Calculated properties

gas-phase reaction between VOCl3 and CH3 yielding VOCl2 and CH3Cl by abstraction / ωB97M-V//ωB97X-D3(BJ) (remark: this method missed its lab check on activation energies) / activation enthalpy ΔH‡ at 298 K for the doublet pathway from isolated reactants: 16.9 kJ/mol
the reaction SiH3CH3* → CH3* + SiH3* on Si-terminated hexagonal MoSi2(10-11) / rev-vdW-DF2 (remark: this method missed its lab check) / intrinsic activation energy of the surface step, from the adsorbed reactant: 1.69 eV / energy of the activated complex relative to the reactant in the gas phase: 1.36 eV
reaction Ru(CH3)Cp(CO)2* → Ru(CH3)Cp(CO)* + CO* on Ru(0001) precovered with 1.9 (Cp) per nm², A = 1.59 nm² / harmonic transition-state theory on RPBE//rev-vdW-DF2 (remark: may be too fast, as any rise to the separated fragments isn't counted) / log10(s_r) at 300 °C, with s_r the reactive sticking coefficient without blocking by the layer: -7.6
out-diffusion of O at the γ-TiAl(110) surface terminated by Al, indices of the four-atom cell, the most weakly bound atom of an adsorbed layer of 10.2 O atoms/nm² (7 per cell), with the others left on the surface, from its most stable site up to 2.15 Å deep to that on the surface / r²SCAN+rVV10 on rescaled rev-vdW-DF2 geometries (remark: not checked against measurements; the slab may have a lower magnetic state; metastable, as a structure with another adatom moved lies lower; a lower minimum on the inner side makes the barrier from there higher; the saddle leads to a state with another adatom moved) / overall ΔE‡ (no ZPE correction): 0.72 eV
SiH(CH3)3 + HBr → SiHBr(CH3)2 + CH4 (gas-phase protonolysis) / PBE0-D3(BJ)//ωB97X-D3(BJ) (remark: the same calculation in ωB97M-V missed its lab check on activation energies) / activation enthalpy ΔH‡ at 298 K for the singlet pathway from isolated reactants: 121.4 kJ/mol
Fe-substituted AlN in the layered hexagonal phase, kept flat, with Fe at 16.7% cation-site occupancy, 0 GPa, Al40Fe8N48 quasirandom supercell, single configuration / r²SCAN+rVV10 (remark: an electronic state is unsure) / CN_eff(Al): 4.7 / mean bond length around Al: 1.949 angstrom / CN_eff(Fe): 4.8 / mean bond length around Fe: 2.018 angstrom / CN_eff(N): 4.7 / mean bond length around N: 1.959 angstrom
gas-phase reaction between Al(C2H5)3 and NH2 yielding Al(C2H4)(C2H5)2 and NH3 by abstraction / transition-state theory with Eckart tunneling on PW6B95-D3(BJ)//ωB97X-D3(BJ) (remark: in ωB97M-V at 300 °C it's limited by collisions, so only an upper bound; overstated, as the saddle lies below the reactants) / log10 of the high-pressure-limit rate constant (cm³ molecule⁻¹ s⁻¹) at 100 °C: -9.2 / log10 of the high-pressure-limit rate constant (cm³ molecule⁻¹ s⁻¹) at 200 °C: -9.2 / log10 of the high-pressure-limit rate constant (cm³ molecule⁻¹ s⁻¹) at 300 °C: -9.1 / log10 of the high-pressure-limit rate constant (cm³ molecule⁻¹ s⁻¹) at 400 °C: -9.1
YAl3N4 (Cm), Li on Y's site, an ordered alloy / DD-RSH-CAM / d_min(Li–N), q = -1: 2.00 angstrom / distance of the Li atom from the lattice site, charge -1: 0.18 angstrom / d_min(Li–N), q = -2: 2.00 angstrom / distance of the Li atom from the lattice site, charge -2: 0.04 angstrom
reaction MoCp(CO)2(NO)* → MoCp(CO)(NO)* + CO* on Mo(321) precovered with 10.8 NH per nm², A = 1.67 nm² / harmonic transition-state theory on RPBE//rev-vdW-DF2 (remark: the saddle has no imaginary mode on a rigid slab; an earlier saddle may be higher; may be too fast, as any rise to the separated fragments isn't counted) / log10(s_r) at 300 °C, with s_r the reactive sticking coefficient without blocking by the layer: -22.6
clean (001)-oriented monoclinic HfO2 surface, C atom (bonded to H, 2 C and Ru, and to Hf of the surface; one of 2 alike) of intact adsorbed Ru(EtCp)2, at a coverage of 0.95/nm² / HSE06 ΔSCF on r²SCAN+rVV10 geometries (remark: its lab check passed, but had no case like this; the surface is metastable, as it has a lower form; partly dissociated, with a bond stretched by over 18%; a bond of the surface opens) / C 1s core ionization energy (relative to the vacuum level of the surface with no adsorbate, calibrated using one experimental peak): 290.10 eV
bare wurtzite ZnO(10-10), O atom (bonded to Mo) of intact adsorbed MoO2Cl2, coverage 0.75 per nm² / r²SCAN ΔSCF on r²SCAN+rVV10 geometries (remark: not checked against measurements; partly dissociated, with a bond stretched by over 18%; at best metastable, as a reacted form is lower; less sure, as electrons probably drifted into a level that the hole pulls down) / chemical shift ΔE_b of the oxygen 1s binding energy relative to oxygen bonded to molybdenum in MoO2Cl2 vapour: -1.90 eV / O 1s core-level shift minus its initial-state part, relative to O bonded to Mo in gas-phase MoO2Cl2: -1.56 eV
β-Si3N4(0001) surface terminated with 6.0 OH and 6.0 NH per nm², band of the antisymmetric N-C stretch of CH3 bonded to N (3 modes per cell) at the reacting site after the step O-H* + Hf(NMe2)4 → O-Hf(NMe2)3* + HNMe2, simulation cell of 1.5 nm² / PBEsol (remark: not checked against measurements; the product may have lower forms; rough, from few k-points) / integrated IR absorption intensity per cell, summed over both in-plane polarisations: 110 km/mol
Ni(tmeda)Cl2 adsorbed on Ni/Si-terminated NiSi(111) precovered with 7.8 Ni per nm², 1.54 nm² cell, tmeda: tetramethylethylenediamine / rev-vdW-DF2 (remark: an adsorbed state may be short-lived; it may split as it lands) / longest Ni–Cl bond in the adsorbed species: 2.52 angstrom
amorphous multicomponent oxide with In, Ga and Zn cations in a mole ratio of 5:1:6, O atom (bonded to 1 In and 3 Zn; 2.40 Å from the defect) at an O vacancy with one H 2.4 Å away (charge -1; as H on metal; the missing O was bonded to 1 In and 2 Zn; the metals nearest to the vacant site are Zn at 1.5 Å, Zn at 1.6 Å, In at 2.4 Å, Zn at 2.8 Å and Zn at 2.9 Å) / r²SCAN (remark: such values missed their lab check; a learned potential made the glass; it may ionize in a larger cell; metals trap two of the electrons, and in HSE06 such forms are almost never as stable as charge +1) / oxygen-17 quadrupolar coupling C_Q: -1.92 MHz / electric-field-gradient (EFG) asymmetry η: 0.66
Si(NH2)3-NH2 + H3O⁺ acid hydrolysis reaction in water (Si–N cleavage, silicon nitride cluster model), 2 extra explicit H2O, [etchant] = 1 M, associative pathway / PBE0-D3(BJ)/SMD//B3LYP-D4 (remark: this method missed its lab check; the change with temperature is unreliable; ωB97M-V's Si-N barriers are far below those from measured etch rates) / common logarithm of the transition-state theory (TST) rate per bond per second in 1 molar etchant at 80 °C: 7.6 / common logarithm of the transition-state theory (TST) rate per bond per second in 1 molar etchant at 160 °C: 8.9
electron-impact ion-pair formation TiCl4(THF) → TiCl3(THF)⁺ + Cl⁻ in the gas phase, thf: tetrahydrofuran / ωB97M-V//ωB97X-D3(BJ) (remark: not checked against measurements) / 0 K thermochemical limit for the reaction: 6.49 eV
amorphous multicomponent oxide with In, Ga and Zn cations in a mole ratio of 4:1:1, O atom (bonded to 4 In; 3.00 Å from the defect) at interstitial H (charge -1; as H on metal; nearest metals In at 1.8 Å, In at 3.1 Å, In at 3.4 Å, In at 3.5 Å and In at 3.5 Å) / r²SCAN (remark: not checked against measurements; a learned potential made the glass; usually not the lowest form at this charge; without the cell's charged background, about 0.2 eV higher per unit of positive charge; with the core hole its sign may differ) / O 1s binding energy shift without final-state effects, relative to the O average in the defect-free film: -0.35 eV / initial-state chemical shift of the O 1s XPS binding energy from the same atom's defect-free value: -0.16 eV
breaking of the Si-O bond in a cluster model of SiO2, Si(OSiH3)(OH)2-OSiH3, on reaction with H3PO4 in the aqueous phase, 4 extra explicit H2O, [etchant] = 1 M, associative pathway / r²SCAN-D4/SMD//B3LYP-D4 (remark: this method missed its lab check) / ΔG‡(25 °C, largest rise from reactants or any earlier minimum): 66.9 kJ/mol / common logarithm of the transition-state theory (TST) rate per bond per second in 1 molar etchant at 25 °C: 1.1
zinc-blende ZnS, complex of the S vacancy and an interstitial H atom, charge +1, atom: Zn with 1 H at 1.79 Å and 3 S at 2.33 to 2.39 Å, 1.8 Å from the defect / PBEsol ΔSCF on r²SCAN geometries (remark: such values missed their lab check, which had only other elements) / Zn 2p core-level shift (CLS) referenced to the ideal bulk crystal: 0.52 eV
gaseous GeClI2, name: chlorodiiodogermyl radical / G0W0@ωB97X-D3(BJ)//ωB97X-D3(BJ) (remark: not checked against measurements) / electron binding energy of occupied level 7, numbered downward from the highest with degenerate levels taken together: 11.6 eV / electron binding energy of occupied level 8, numbered downward from the highest with degenerate levels taken together: 12.3 eV / electron binding energy of occupied level 9, numbered downward from the highest with degenerate levels taken together: 12.7 eV / electron binding energy of occupied level 10, numbered downward from the highest with degenerate levels taken together: 13.0 eV / electron binding energy of occupied level 11, numbered downward from the highest with degenerate levels taken together: 13.0 eV / electron binding energy of occupied level 12, numbered downward from the highest with degenerate levels taken together: 13.4 eV
a-InGaZnO4 (low density, 5.53 g/cc), Ga atom (neighbours O at 1.83, 1.84 and 1.86 Å; H at 1.66 Å; nearest metal In at 3.02 Å; 1.66 Å from the defect) at an O vacancy holding one H (charge 0; as H on metal; the missing O was bonded to 2 In, 1 Ga and 1 Zn; nearest metals Ga at 1.8 Å, In at 2.0 Å, In at 2.5 Å, Zn at 2.6 Å and In at 3.2 Å) / HSE06 on r²SCAN geometries (remark: a learned potential made the glass; this form is never the stable one in HSE06) / N_s↑ − N_s↓ in the atom's PAW sphere: 0.011 electrons / on-site p spin magnetisation within the PAW radius: 0.019 electrons / d-orbital spin population in the atom's PAW sphere: 0.005 electrons
H-terminated Si(111) except at the reaction site, reaction Si3H8(g) → Si2H5* + SiH3* (dissociative adsorption) at two neighbouring top atoms (bare Si and bare Si), surface supercell of 1.15 nm² / r²SCAN+rVV10 (remark: not checked against measurements) / E_ads before reaction (negative = bound): -0.39 eV / product energy referenced to the separated reactants: -2.83 eV
amorphous multicomponent oxide with In, Ga and Zn cations in a mole ratio of 1:1:4, O atom (neighbours Ga at 1.94 Å (which has 4 O), Zn at 1.97 Å (4 O), Zn at 2.06 Å (4 O), Zn at 2.13 Å (4 O); 2.93 Å from the defect) at an O vacancy holding one H (charge +1; as H on metal; the missing O was bonded to 1 Ga and 2 Zn; nearest metals Ga at 1.8 Å, Zn at 2.1 Å, Zn at 2.8 Å, Zn at 3.2 Å and Zn at 3.3 Å) / HSE06 on r²SCAN geometries (remark: such values missed their lab check; a learned potential made the glass) / oxygen-17 quadrupolar coupling C_Q: 2.75 MHz / electric-field-gradient (EFG) asymmetry η: 0.47
H interstitial near the SiO2/Si(001) interface (model 2), 1.1 Å on the Si side of interface 1, coordinated by 2 Si at charge +1 and by 1 Si at charge -1 / HSE06 (remark: one site in one model; includes a wider rearrangement of the stack; its depth differs with its charge; this method missed its lab check; includes rebonding) / ΔQ (+1/-1): 5.7 amu^½ Å